Simulation summary

Q: What does GW (G₀W₀@r2SCAN) give for half-Heusler NiSbTb?
A: The quasiparticle weight at valence top is 0.77 and the quasiparticle weight at conduction bottom is 0.71.

Task: estimate the r²SCAN result for NbPd2 in Immm.
Answer: wavelength (dip in reflectance) 550 nm and reflectance (dip in reflectance) 51 %

Q: What does r2SCAN+rVV10 give for C$_6$H$_{11}$NO in C2/c, #15?
A: The electrons per atom (filled shells, N 2p) is 3.8 and the band centre from the valence band top (filled shells, N 2p) is -4.70 eV.

Q: What does r²SCAN give for AuCu$_3$Sn$_4$Sr$_2$ in P$\bar{4}$m2, #115?
A: The unscreened plasma energy of free electrons is 5.57 eV, the least unscreened plasma energy over polarisations is 4.62 eV, the lowest plasmon is 11.84 eV, the plasmonic quality −ε1/ε2 at 633 nm is 0.76, the sunlight absorbed by an opaque piece is 36 % and the daylight through a 10 nm film is 44 %.

Task: estimate the r²SCAN result for CaPd$_6$Y in P4/mmm, #123.
Answer: wavelength (dip in reflectance) 620 nm and reflectance (dip in reflectance) 42 %

Q: What does r²SCAN give for Ge$_3$La$_3$Pt$_8$ in C2/m, #12?
A: The elastic constant (C11) is 184 GPa, the elastic constant (C12) is 116 GPa, the elastic constant (C13) is 107 GPa, the elastic constant (C22) is 221 GPa, the elastic constant (C23) is 117 GPa and the elastic constant (C33) is 158 GPa.

Task: estimate the r²SCAN result for Ba$_2$Cu$_5$Si$_4$ in C2/m, #12.
Answer: calculated band gap 0.00 eV

Task: estimate the r²SCAN result for MnRu$_2$Zr in P4/mmm, #123.
Answer: formation energy -0.41 eV/atom

Q: What does r²SCAN give for Ag$_2$Au$_8$Ca in C2/m, #12?
A: The resistivity times mean free path along worst axis is 16.9 ×10⁻¹⁶ Ω m².

Experiment gives B2Nb (P6/mmm) a Debye temperature of 701 K.
Q: What does r²SCAN give for AlB2-type B$_2$Nb in P6/mmm, #191 (remark: metallic, and in good metals electrons carry most of the heat)?
A: The electronic thermal conductivity by Wiedemann Franz at 300 K is 74 W/(m K), the bulk over shear modulus is 1.41, the longitudinal sound speed is 9.16 km/s, the transverse sound speed is 5.53 km/s, the mean sound speed is 6.11 km/s, the Debye temperature is 868 K and the minimum lattice thermal conductivity is 2.6 W/(m K).

Task: estimate the r²SCAN result for Ge$_2$W in Pnma, #62.
Answer: bulk modulus 185 GPa

Q: What does r²SCAN give for Ca$_8$In$_2$Rh in C2/m, #12 (remark: metallic, and in good metals electrons carry most of the heat)?
A: The bulk over shear modulus is 2.08, the longitudinal sound speed is 3.89 km/s, the transverse sound speed is 2.11 km/s, the mean sound speed is 2.35 km/s, the Debye temperature is 222 K and the minimum lattice thermal conductivity is 0.45 W/(m K).